Calculated properties

ordered Cs₁.₅Rb₀.₅Li₂SiO₄ (P1) by DFT (r2SCAN) -> mean bond length at the Cs site for 5-fold coordination 3.075 Å